Simulation summary

BEEF-vdW on rev-vdW-DF2 geometries run on clean tantalum (110) surface, ordered monolayer of the carboxylic acid C12H24O3 (R-COOH → RCOO* + ½ H2, R = 11-hydroxyundecyl), 5.21 × 10¹⁴ molecules/cm², 2 per cell (remark: not checked against measurements; a carboxylate has bent over, and binds through its carbon too) finished: per-molecule reaction energy ΔEr (from the uncoated surface and gaseous reactant, ΔEr < 0 favorable) = -3.47 eV
r²SCAN+rVV10 on rev-vdW-DF2 geometries run on clean (-111) surface of monoclinic ZrO2, ordered monolayer of the carboxylic acid C7H5F9O2 (R-COOH → RCOO* + H*, R = 1H,1H,2H,2H-perfluorohexyl, H* on a surface anion), 2.25 × 10¹⁴ molecules/cm², 1 per cell (remark: not checked against measurements) finished: per-molecule reaction energy ΔEr (from the uncoated surface and gaseous reactant, ΔEr < 0 favorable) = -3.11 eV
r²SCAN+rVV10 on rev-vdW-DF2 geometries run on clean α-Al2O3(0001) surface, ordered monolayer of the thiol C7H8S (R-SH → RS* + H*, R = benzyl, H* on a surface anion), 3.41 × 10¹⁴ molecules/cm², 2 per cell (remark: not checked against measurements) finished: per-molecule reaction energy ΔEr (from the uncoated surface and gaseous reactant, ΔEr < 0 favorable) = -2.16 eV
r²SCAN+rVV10 on rev-vdW-DF2 geometries run on bare tetragonal SrTiO3(001), SrO-ended, ordered monolayer of the carboxylic acid C9H18O2 (R-COOH → RCOO* + H*, R = octyl, H* on a surface anion), 3.3 molecules per nm², 1 per cell (remark: not checked against measurements) finished: per-molecule reaction energy ΔEr (from the uncoated surface and gaseous reactant, ΔEr < 0 favorable) = -3.03 eV